Relaxed structures from a DFT study of interstitial H near the interface of orthorhombic HfO2(100) on amorphous SiO2

They can include metastable forms and reference structures, such as a clean host or a free molecule. Learned potentials proposed many of the starting structures, and made any amorphous part.

A periodic cell (HHf50O174Si37, charge -1), relaxed in r2SCAN:
262
Lattice="11.2608 0 0 0.0512 11.2991 0 0 0 25.829" pbc="T T T"
O 9.643 7.976 0.011
O 11.162 10.217 0.028
O 6.706 1.07 0.129
O 2.874 6.009 0.162
O 4.935 7.63 0.217
O 9.271 1.905 0.301
O 0.344 6.765 0.324
O 7.235 8.84 0.264
O 4.852 4.135 0.411
O 2.446 10.913 0.388
Hf 2.398 1.835 0.953
Hf 9.074 4.116 0.955
Hf 1.091 4.959 0.972
Hf 3.546 9.294 1.103
Hf 11.251 8.575 1.194
Hf 4.616 5.862 1.295
Hf 6.805 10.686 1.255
Hf 10.423 0.607 1.439
Hf 5.871 2.786 1.351
Hf 8.194 7.377 1.405
O 8.755 10.697 1.739
O 4.222 1.583 1.777
O 10.867 3.676 1.836
O 6.558 6.17 1.861
O 1.854 8.41 1.885
O 0.951 1.078 2.446
O 7.669 3.31 2.412
O 2.015 3.382 2.427
O 5.319 10.039 2.399
O 8.863 5.579 2.561
O 4.152 7.864 2.643
O 9.892 7.893 2.553
O 6.463 1.004 2.708
O 3.201 5.552 2.652
O 10.993 10.184 2.671
O 0.718 6.095 2.938
O 5.285 3.986 3.019
O 7.479 8.615 2.992
O 3.02 10.653 3.017
O 9.764 1.607 3.11
Hf 4.6 0.5 3.608
Hf 0.262 2.828 3.614
Hf 7.035 5.086 3.639
Hf 2.42 7.288 3.619
Hf 9.241 9.649 3.72
Hf 7.914 1.798 4.015
Hf 3.414 4.045 4.014
Hf 10.265 6.271 4.016
Hf 5.633 8.545 3.969
Hf 1.263 10.822 3.983
O 3.47 1.943 4.443
O 10.292 4.205 4.503
O 5.791 6.479 4.459
O 1.238 8.731 4.489
O 8.055 11.04 4.518
O 0.499 1.271 5.012
O 7.259 3.544 5.042
O 9.525 8.065 5.041
O 5.034 10.304 5.025
O 2.73 5.792 5.106
O 1.663 3.522 5.199
O 8.429 5.793 5.176
O 3.92 8.033 5.239
O 10.672 10.325 5.248
O 6.132 1.28 5.277
O 9.11 2 5.745
O 4.641 4.226 5.708
O 0.164 6.494 5.721
O 6.908 8.776 5.677
O 2.447 11.017 5.715
Hf 2.285 1.774 6.268
Hf 9.061 4.061 6.277
Hf 4.551 6.306 6.27
Hf 0.077 8.589 6.271
Hf 6.806 10.848 6.276
Hf 10.303 0.612 6.613
Hf 1.351 5.101 6.648
Hf 8.084 7.388 6.582
Hf 3.632 9.618 6.628
Hf 5.823 2.849 6.654
O 10.887 3.943 7.141
O 6.399 6.17 7.072
O 1.916 8.485 7.123
O 8.624 10.743 7.149
O 4.105 1.698 7.167
O 0.825 1.097 7.575
O 9.867 7.909 7.613
O 7.603 3.416 7.697
O 3.15 5.605 7.672
O 5.409 10.166 7.672
O 8.763 5.645 7.783
O 4.274 7.912 7.842
O 10.976 10.15 7.807
O 6.505 1.131 7.909
O 1.952 3.342 7.878
O 0.786 6.205 8.341
O 7.489 8.451 8.32
O 9.718 1.74 8.385
O 5.229 3.899 8.399
O 3.067 10.731 8.359
Hf 0.153 2.856 8.925
Hf 6.935 5.188 8.874
Hf 2.54 7.359 8.907
Hf 9.15 9.688 8.88
Hf 4.737 0.608 8.957
Hf 10.185 6.39 9.149
Hf 1.215 10.761 9.127
Hf 7.865 1.944 9.346
Hf 3.385 3.982 9.285
Hf 5.666 8.624 9.331
O 1.238 8.702 9.632
O 5.628 6.476 9.65
O 10.263 4.331 9.79
O 3.43 1.872 9.898
O 8.288 11.268 9.923
O 0.573 1.192 10.08
O 2.734 5.768 10.248
O 9.621 8.131 10.187
O 8.388 5.982 10.33
O 10.663 10.315 10.325
O 5.073 10.389 10.283
O 7.23 3.738 10.411
O 6.131 1.42 10.529
O 3.906 8.097 10.549
O 1.556 3.501 10.59
O 7.107 9.046 10.825
O 4.506 4.116 10.982
O 11.286 6.544 10.991
O 9.109 2.234 11.094
O 2.211 10.774 11.084
Hf 0.177 8.65 11.419
Hf 2.14 1.514 11.467
Hf 8.981 4.295 11.452
Hf 4.53 6.174 11.504
Hf 9.948 0.43 11.601
Hf 6.709 10.982 11.64
Hf 1.225 5.241 11.825
Hf 8.277 7.634 11.778
O 6.466 6.694 11.993
Hf 5.812 3.196 12.24
Hf 3.408 9.435 12.248
O 1.84 8.217 12.303
O 10.779 3.994 12.486
O 0.253 1.489 12.572
O 8.443 11.11 12.554
H 5.408 4.991 12.786
O 2.977 5.782 12.823
O 3.426 0.948 12.898
O 8.795 5.86 12.902
O 9.933 8.188 12.875
O 10.985 10.337 12.894
O 6.067 1.31 13.092
O 5.197 10.383 13.05
O 7.529 3.835 13.244
O 4.612 7.728 13.186
O 1.843 3.264 13.267
Si 0.23 2.87 13.379
Si 6.159 7.383 13.489
O 7.33 8.454 13.473
Si 4.767 0.543 13.73
O 4.428 3.214 13.716
O 0.766 5.85 13.75
Si 10.356 9.312 13.989
Si 7.866 5.227 14.087
O 2.786 9.834 14.144
Si 2.245 6.106 14.304
Si 3.043 3.454 14.442
O 6.59 6.161 14.523
O 10.954 2.683 14.848
O 0.355 8.764 14.824
Si 1.94 8.922 15.144
O 9.229 9.649 15.109
O 2.806 4.858 15.188
O 2.537 7.411 15.185
O 4.71 0.69 15.367
O 8.742 5.028 15.429
O 2.726 2.307 15.55
O 0.392 0.308 15.956
Si 11.01 1.765 16.172
Si 4.038 1.808 16.355
O 9.526 7.388 16.426
O 4.96 3.159 16.527
O 9.462 1.543 16.593
Si 9.228 8.978 16.595
Si 9.413 5.803 16.685
O 1.871 9.538 16.671
O 10.8 5.047 17.054
Si 0.627 10.467 17.117
O 7.435 3.09 17.229
O 0.518 2.631 17.302
O 7.798 9.176 17.398
O 10.472 9.681 17.388
Si 5.982 3.596 17.696
Si 8.625 2.187 17.808
O 3.679 1.354 17.88
O 8.591 5.586 18.046
Si 11.026 3.819 18.099
O 6.05 5.172 18.099
O 0.97 11.284 18.481
O 7.97 0.99 18.665
O 9.65 3.127 18.656
Si 7.301 5.816 18.948
Si 7.074 8.925 18.856
O 5.546 2.773 19.019
O 5.459 9.08 19.157
Si 4.259 1.849 19.326
O 0.647 4.305 19.338
O 7.284 7.386 19.252
O 1.265 6.892 19.671
Si 8.422 0.106 19.934
O 7.803 9.941 19.885
Si 0.344 10.943 19.928
O 10.007 0.007 19.959
O 4.756 0.559 20.138
O 0.52 9.36 20.08
O 3.289 2.654 20.37
O 7.447 5.066 20.367
Si 1.149 5.425 20.355
O 3.072 8.732 20.378
Si 1.538 8.228 20.554
Si 4.682 8.791 20.576
O 2.619 5.092 20.905
O 0.987 0.464 21.118
O 5.068 4.367 21.176
O 7.993 0.886 21.258
O 5.182 7.433 21.312
Si 3.561 3.902 21.408
O 0.172 5.515 21.647
Si 4.7 0.185 21.715
Si 6.575 4.625 21.651
O 5.061 9.91 21.691
O 1.084 7.925 22.084
O 7.22 3.268 22.221
O 3.266 0.45 22.344
Si 7.247 1.676 22.414
Si 1.693 0.674 22.54
O 5.759 1.065 22.561
O 6.5 5.775 22.794
Si 0.455 6.609 22.817
Si 5.456 7.019 22.86
O 3.383 3.671 23.009
O 1.395 2.151 23.134
O 4.079 6.676 23.618
O 1.242 10.889 23.645
O 10.356 6.764 23.665
O 6.162 8.216 23.721
O 8.111 1.428 23.762
O 1.615 6.189 23.842
Si 2.519 2.853 24.119
Si 2.821 6.946 24.643
O 3.315 1.731 24.943
O 2.651 8.475 25.135
Si 5.86 8.67 25.228
Si 1.147 11.062 25.235
Si 7.906 1.924 25.26
Si 10.146 6.429 25.255
O 1.879 3.576 25.48
O 10.639 4.781 25.506
O 7.409 3.422 25.612
O 5.188 10.095 25.611
O 0.585 1.231 25.751
O 8.596 5.884 25.791

A periodic cell (HHf50O174Si37, charge -1), relaxed in r2SCAN:
262
Lattice="11.2608 0 0 0.0512 11.2991 0 0 0 25.829" pbc="T T T"
O 9.625 7.971 0
O 11.159 10.206 0.012
O 6.694 1.071 0.113
O 2.859 6.022 0.124
O 4.918 7.641 0.212
O 9.26 1.901 0.298
O 0.333 6.765 0.303
O 7.22 8.845 0.272
O 4.839 4.139 0.384
O 2.436 10.923 0.402
Hf 9.062 4.109 0.937
Hf 2.38 1.828 0.955
Hf 1.082 4.965 0.969
Hf 3.532 9.304 1.118
Hf 11.235 8.566 1.181
Hf 6.788 10.693 1.25
Hf 5.848 2.785 1.324
Hf 4.591 5.863 1.272
Hf 10.41 0.592 1.421
Hf 8.174 7.367 1.39
O 8.739 10.686 1.727
O 4.205 1.581 1.778
O 10.856 3.675 1.821
O 6.534 6.164 1.841
O 1.835 8.406 1.883
O 0.931 1.059 2.437
O 7.644 3.3 2.381
O 1.99 3.361 2.431
O 5.309 10.025 2.395
O 8.836 5.567 2.548
O 9.873 7.879 2.539
O 3.154 5.535 2.609
O 4.131 7.845 2.636
O 6.443 0.997 2.69
O 10.974 10.169 2.657
O 0.689 6.088 2.922
O 5.255 3.988 2.991
O 7.464 8.589 2.99
O 3.007 10.637 3.008
O 9.747 1.599 3.087
Hf 4.588 0.492 3.604
Hf 0.237 2.811 3.6
Hf 7.007 5.072 3.616
Hf 2.394 7.271 3.606
Hf 9.22 9.627 3.703
Hf 7.9 1.781 3.986
Hf 3.386 4.032 3.99
Hf 10.237 6.252 4.001
Hf 5.616 8.524 3.956
Hf 1.246 10.799 3.969
O 3.456 1.932 4.439
O 5.765 6.46 4.446
O 10.267 4.188 4.479
O 1.217 8.71 4.484
O 8.032 11.019 4.494
O 0.48 1.247 4.997
O 7.234 3.517 4.993
O 9.495 8.04 5.031
O 5.012 10.279 5.005
O 2.701 5.768 5.081
O 1.637 3.502 5.191
O 8.402 5.768 5.174
O 3.89 8.013 5.226
O 10.65 10.293 5.229
O 6.106 1.252 5.254
O 9.1 1.973 5.709
O 4.617 4.212 5.682
O 0.141 6.47 5.702
O 6.885 8.749 5.668
O 2.431 11.003 5.699
Hf 2.258 1.76 6.262
Hf 9.032 4.027 6.255
Hf 4.515 6.284 6.255
Hf 11.295 8.556 6.256
Hf 6.793 10.819 6.254
Hf 10.297 0.584 6.58
Hf 5.788 2.824 6.614
Hf 1.314 5.07 6.639
Hf 8.049 7.354 6.575
Hf 3.605 9.599 6.6
O 10.862 3.904 7.117
O 6.357 6.159 7.064
O 1.875 8.479 7.112
O 8.611 10.724 7.127
O 4.071 1.673 7.165
O 0.815 1.059 7.562
O 7.566 3.361 7.6
O 9.831 7.866 7.61
O 5.368 10.147 7.626
O 3.103 5.593 7.655
O 8.697 5.608 7.801
O 4.225 7.889 7.824
O 10.96 10.118 7.793
O 6.465 1.09 7.879
O 1.937 3.325 7.894
O 9.723 1.677 8.332
O 0.72 6.197 8.318
O 7.462 8.463 8.304
O 5.183 3.892 8.353
O 3.037 10.714 8.363
Hf 4.71 0.577 8.927
Hf 0.126 2.834 8.929
Hf 6.882 5.128 8.861
Hf 2.456 7.356 8.855
Hf 9.151 9.631 8.852
Hf 1.187 10.733 9.127
Hf 10.123 6.311 9.176
Hf 7.899 1.826 9.26
Hf 3.376 3.984 9.314
Hf 5.649 8.607 9.271
O 1.166 8.68 9.643
O 10.256 4.292 9.747
O 5.655 6.523 9.659
O 8.168 11.108 9.887
O 3.513 1.9 9.98
O 0.599 1.169 10.083
O 7.256 3.581 10.174
O 2.666 5.77 10.212
O 9.498 8.072 10.217
O 5.076 10.357 10.227
O 10.626 10.29 10.34
O 8.315 5.861 10.403
O 6.136 1.331 10.52
O 3.817 8.105 10.501
O 1.575 3.477 10.582
O 6.928 8.831 10.925
O 9.193 2.103 10.96
O 4.612 4.286 10.962
O 11.225 6.505 10.984
O 2.211 10.765 11.095
Hf 4.424 6.328 11.413
Hf 0.064 8.58 11.417
Hf 2.135 1.505 11.479
Hf 8.861 4.139 11.522
Hf 6.666 10.837 11.634
Hf 9.941 0.366 11.664
Hf 1.192 5.217 11.8
Hf 8.153 7.431 11.835
Hf 5.821 2.901 11.968
O 6.298 6.301 12.189
O 1.751 8.16 12.289
Hf 3.291 9.408 12.275
O 10.778 3.948 12.414
O 8.398 11.028 12.536
O 0.246 1.438 12.636
O 7.487 3.388 12.714
O 2.967 5.769 12.778
O 3.4 0.948 12.946
O 9.831 8.034 12.883
O 10.887 10.191 12.946
O 6.012 1.143 13.048
O 8.609 5.653 13.053
O 4.541 7.695 13.149
O 5.094 10.268 13.058
O 1.884 3.247 13.198
Si 0.261 2.88 13.349
O 4.529 3.377 13.512
O 7.222 8.274 13.464
Si 6.037 7.218 13.573
Si 4.724 0.437 13.741
O 0.769 5.793 13.737
Si 10.261 9.129 14.024
O 2.649 9.815 14.146
Si 3.166 3.491 14.311
Si 2.247 6.096 14.274
Si 7.937 5.398 14.541
O 6.451 6.142 14.734
O 11.01 2.851 14.834
H 7.796 4.011 14.945
O 0.273 8.617 14.858
O 2.888 4.864 15.114
O 2.503 7.398 15.185
Si 1.841 8.886 15.169
O 9.151 9.423 15.17
O 4.742 0.647 15.372
O 2.883 2.363 15.445
O 8.986 6.082 15.572
O 0.594 0.52 15.915
Si 11.137 1.938 16.152
Si 4.134 1.843 16.319
O 5.125 3.141 16.492
O 9.601 1.674 16.585
O 1.761 9.576 16.665
Si 9.272 9.174 16.778
Si 9.632 6.179 17.023
Si 0.673 10.691 17.095
O 10.928 5.227 17.222
O 9.888 7.75 17.247
O 0.654 2.814 17.258
O 7.569 3.16 17.314
O 10.397 10.202 17.331
O 7.778 9.346 17.454
Si 6.082 3.616 17.709
O 3.709 1.438 17.844
Si 8.771 2.248 17.839
O 6.128 5.194 18.121
Si 11.152 3.915 18.156
O 8.685 5.62 18.193
O 0.993 0.155 18.485
O 8.128 1.009 18.642
O 9.804 3.164 18.702
Si 7.076 9.016 18.901
O 5.595 2.791 19.015
Si 7.337 5.877 18.999
O 7.283 7.46 19.225
O 5.463 9.159 19.195
Si 4.278 1.902 19.308
O 0.803 4.296 19.408
O 1.357 6.909 19.676
O 0.609 9.395 19.908
O 7.822 10.01 19.946
Si 0.421 10.988 19.904
O 10.08 0.003 20.05
Si 8.503 0.151 19.953
O 4.724 0.591 20.12
O 3.32 2.719 20.359
O 7.46 5.171 20.441
Si 1.242 5.462 20.397
Si 1.556 8.274 20.528
O 3.096 8.781 20.457
Si 4.707 8.849 20.616
O 2.7 5.162 20.993
O 1.09 0.436 21.121
O 8.056 1.005 21.224
O 5.13 4.343 21.226
O 5.224 7.481 21.322
Si 3.609 3.925 21.442
O 0.2 5.565 21.634
Si 4.733 0.246 21.706
Si 6.615 4.673 21.714
O 5.109 9.974 21.716
O 0.978 8.023 22.031
O 7.316 3.343 22.282
O 3.325 0.505 22.393
Si 7.301 1.743 22.403
O 5.8 1.16 22.5
Si 1.744 0.682 22.557
Si 0.423 6.685 22.789
O 6.492 5.815 22.857
Si 5.459 7.064 22.875
O 3.408 3.674 23.036
O 1.411 2.156 23.14
O 4.066 6.736 23.605
O 10.324 6.777 23.648
O 1.28 10.887 23.646
O 6.16 8.264 23.728
O 8.127 1.413 23.757
O 1.6 6.292 23.8
Si 2.529 2.858 24.132
Si 2.809 6.993 24.632
O 3.318 1.736 24.961
O 2.638 8.513 25.147
Si 7.901 1.919 25.249
Si 10.13 6.426 25.238
Si 5.844 8.69 25.236
Si 1.149 11.056 25.232
O 1.872 3.579 25.485
O 10.629 4.782 25.491
O 7.401 3.418 25.586
O 5.173 10.112 25.623
O 0.572 1.224 25.739
O 8.582 5.878 25.777

A periodic cell (HHf50O174Si37, net moment 1 μB), relaxed in r2SCAN:
262
Lattice="11.2608 0 0 0.0512 11.2991 0 0 0 25.829" pbc="T T T"
O 9.64 7.977 0.005
O 11.164 10.218 0.013
O 6.697 1.08 0.117
O 2.874 6.014 0.154
O 4.941 7.632 0.209
O 9.265 1.907 0.298
O 0.339 6.761 0.319
O 7.235 8.84 0.265
O 4.848 4.135 0.409
O 2.445 10.912 0.386
Hf 2.4 1.834 0.937
Hf 9.072 4.115 0.943
Hf 1.091 4.952 0.94
Hf 3.548 9.29 1.08
Hf 11.249 8.576 1.179
Hf 6.8 10.692 1.234
Hf 5.872 2.787 1.339
Hf 4.615 5.868 1.28
Hf 10.422 0.604 1.419
Hf 8.193 7.378 1.399
O 8.751 10.692 1.731
O 4.221 1.588 1.775
O 10.864 3.68 1.827
O 6.552 6.174 1.868
O 1.855 8.409 1.874
O 0.945 1.082 2.438
O 7.667 3.315 2.409
O 2.013 3.385 2.417
O 5.325 10.042 2.39
O 9.892 7.895 2.546
O 3.207 5.555 2.646
O 8.855 5.58 2.566
O 4.156 7.864 2.632
O 6.466 1.007 2.691
O 10.995 10.184 2.654
O 0.714 6.093 2.938
O 5.286 3.981 3.024
O 7.48 8.602 3.002
O 3.021 10.655 3.014
O 9.761 1.604 3.102
Hf 4.601 0.506 3.59
Hf 0.256 2.83 3.595
Hf 7.029 5.087 3.631
Hf 2.414 7.287 3.597
Hf 9.237 9.652 3.697
Hf 7.91 1.802 3.993
Hf 3.41 4.043 3.997
Hf 10.26 6.27 4.003
Hf 5.63 8.544 3.954
Hf 1.262 10.825 3.96
O 3.461 1.941 4.438
O 10.278 4.203 4.501
O 5.795 6.478 4.481
O 1.229 8.731 4.476
O 8.044 11.04 4.505
O 0.496 1.272 5.005
O 7.254 3.547 5.046
O 9.513 8.066 5.038
O 5.037 10.303 5.013
O 2.723 5.788 5.096
O 6.112 1.292 5.246
O 1.654 3.52 5.191
O 8.416 5.797 5.201
O 3.907 8.033 5.219
O 10.662 10.327 5.222
O 9.096 2.001 5.738
O 4.632 4.225 5.711
O 0.155 6.492 5.713
O 6.892 8.768 5.697
O 2.445 11.019 5.706
Hf 0.061 8.589 6.232
Hf 6.808 10.858 6.248
Hf 2.283 1.775 6.25
Hf 9.052 4.055 6.267
Hf 4.535 6.307 6.25
Hf 10.307 0.615 6.582
Hf 5.82 2.848 6.631
Hf 1.341 5.089 6.627
Hf 8.064 7.388 6.586
Hf 3.635 9.62 6.594
O 10.872 3.929 7.134
O 6.366 6.191 7.142
O 1.912 8.479 7.092
O 8.632 10.734 7.122
O 4.104 1.71 7.167
O 0.824 1.103 7.568
O 9.85 7.91 7.609
O 7.588 3.415 7.716
O 3.124 5.611 7.663
O 5.4 10.172 7.656
O 6.514 1.119 7.837
O 8.731 5.642 7.814
O 4.293 7.889 7.811
O 10.997 10.151 7.768
O 1.946 3.346 7.879
O 0.738 6.202 8.318
O 3.059 10.71 8.342
O 9.709 1.703 8.372
O 5.219 3.931 8.417
O 7.487 8.49 8.373
Hf 2.479 7.382 8.819
Hf 9.194 9.693 8.829
Hf 4.74 0.599 8.918
Hf 0.143 2.837 8.905
Hf 6.911 5.167 8.886
Hf 10.168 6.387 9.136
Hf 1.216 10.769 9.114
Hf 7.844 1.907 9.315
Hf 3.374 3.953 9.303
Hf 5.644 8.636 9.294
O 1.158 8.697 9.602
O 10.249 4.324 9.775
O 3.435 1.884 9.875
O 5.767 6.56 9.858
O 8.254 11.188 9.916
O 0.557 1.187 10.074
O 2.652 5.772 10.219
O 9.551 8.127 10.194
O 10.659 10.308 10.311
O 5.062 10.353 10.28
O 6.127 1.335 10.379
O 8.344 5.953 10.366
O 3.781 8.123 10.356
O 7.206 3.708 10.451
O 1.543 3.492 10.584
O 9.111 2.191 11.048
O 4.486 4.187 11.035
O 11.232 6.538 10.993
O 6.962 8.916 11.054
O 2.257 10.812 11.053
Hf 2.143 1.532 11.448
Hf 8.998 4.228 11.429
Hf 4.338 6.334 11.377
Hf 0.154 8.63 11.401
Hf 9.936 0.406 11.598
Hf 6.685 11.02 11.596
Hf 8.254 7.532 11.736
Hf 1.192 5.236 11.818
O 1.853 8.239 12.227
Hf 3.448 9.455 12.197
Hf 5.84 3.464 12.367
O 10.778 3.971 12.476
O 8.407 11.095 12.549
O 0.259 1.475 12.572
O 5.839 5.644 12.648
O 2.941 5.813 12.846
O 8.801 5.834 12.843
O 4.726 7.818 12.75
O 9.793 8.222 12.843
O 3.422 1.112 12.923
O 10.954 10.316 12.867
O 6.022 1.482 12.96
O 5.204 10.501 13.039
O 1.841 3.313 13.257
O 7.708 3.756 13.329
Si 0.244 2.857 13.377
O 7.029 7.941 13.468
Si 4.785 0.672 13.684
O 0.688 5.917 13.7
O 4.452 3.507 13.777
Si 5.785 6.863 13.847
Si 10.294 9.315 13.966
O 2.776 9.86 14.061
Si 8.15 5.124 14.165
Si 2.152 6.148 14.295
Si 3.01 3.544 14.459
O 10.985 2.709 14.848
O 6.975 6.034 14.798
O 0.321 8.776 14.757
H 4.843 6.925 14.962
O 2.497 7.468 15.12
Si 1.907 8.976 15.074
O 9.151 9.596 15.079
O 2.652 4.91 15.222
O 4.786 0.815 15.317
O 9.187 4.954 15.387
O 2.762 2.354 15.525
O 0.395 0.35 15.932
Si 11.02 1.804 16.179
Si 4.079 1.882 16.342
O 9.612 7.397 16.438
O 4.969 3.245 16.535
O 9.473 1.589 16.59
Si 9.234 8.969 16.594
O 1.859 9.581 16.596
Si 9.567 5.812 16.72
Si 0.631 10.507 17.088
O 7.454 3.136 17.22
O 0.543 2.655 17.305
O 10.944 5.148 17.254
O 10.47 9.729 17.334
O 7.809 9.152 17.392
Si 6.004 3.642 17.71
O 3.711 1.39 17.848
Si 8.642 2.233 17.812
O 8.577 5.578 17.956
O 6.059 5.208 18.14
Si 11.094 3.817 18.176
O 0.996 11.293 18.459
O 7.991 1.031 18.663
O 9.678 3.158 18.664
Si 7.351 5.828 18.941
Si 7.096 8.915 18.859
O 5.584 2.775 19.008
O 5.477 9.025 19.139
Si 4.288 1.86 19.309
O 7.377 7.392 19.28
O 0.727 4.191 19.444
O 1.269 6.836 19.671
Si 8.447 0.122 19.914
O 7.792 9.974 19.862
Si 0.367 10.919 19.902
O 10.08 11.278 19.91
O 0.549 9.331 20.011
O 4.761 0.547 20.098
O 3.33 2.667 20.361
O 7.509 5.06 20.354
Si 1.19 5.385 20.396
O 3.084 8.685 20.356
Si 1.545 8.194 20.524
Si 4.692 8.758 20.558
O 2.669 5.108 20.953
O 1.002 0.425 21.106
O 5.119 4.365 21.167
O 8.063 0.896 21.254
O 5.2 7.411 21.306
Si 3.615 3.902 21.412
Si 6.627 4.626 21.638
Si 4.72 0.172 21.676
O 0.193 5.491 21.672
O 5.067 9.895 21.656
O 1.069 7.927 22.057
O 7.261 3.266 22.214
O 3.292 0.445 22.322
Si 7.278 1.672 22.392
Si 1.718 0.661 22.519
O 5.79 1.053 22.506
O 6.539 5.774 22.785
Si 0.457 6.616 22.811
Si 5.48 7.004 22.853
O 3.436 3.65 23.011
O 1.425 2.142 23.11
O 4.103 6.663 23.62
O 1.266 10.885 23.636
O 10.357 6.771 23.66
O 6.175 8.211 23.713
O 8.115 1.417 23.759
O 1.622 6.21 23.837
Si 2.543 2.842 24.101
Si 2.838 6.947 24.63
O 3.326 1.721 24.943
O 2.668 8.477 25.126
Si 7.903 1.927 25.248
Si 10.143 6.43 25.245
Si 5.867 8.669 25.214
Si 1.152 11.062 25.221
O 1.888 3.572 25.458
O 10.635 4.778 25.492
O 7.409 3.425 25.605
O 5.194 10.095 25.598
O 0.586 1.231 25.739
O 8.595 5.885 25.792
